Crystal & Symmetry & Functional & Remark & Result \\
\hline
Rb$_2$MgI$_4$ & I4/mmm & PET-MAD-S 1.6 (machine-learned potential) & - & C$_{44}$ 4.98 GPa; Poisson's ratio (Voigt–Reuss–Hill average) 0.279; speed of sound (longitudinal, polycrystalline) 2.420 km/s; speed of sound (shear waves, polycrystal) 1.340 km/s; Θ$_D$ (elastic) 125.9 K \\
CuAl2-type Ta$_2$Ni & - & PBEsol & - & room-temperature resistivity 46 μΩ·cm \\
IrPdO$_2$ & R$\bar{3}$m & PBEsol & without LO-TO splitting & maximum zone-center phonon frequency (no LO-TO splitting) 674 cm-1 \\
BeCd$_2$ZnTe$_4$ & R3m & PET-OMAD-S (machine-learned potential) & - & C$_{44}$ 16.17 GPa; Poisson's ratio (Voigt–Reuss–Hill average) 0.323; speed of sound (longitudinal, polycrystalline) 3.498 km/s; speed of sound (shear waves, polycrystal) 1.790 km/s; Θ$_D$ (elastic) 193.2 K \\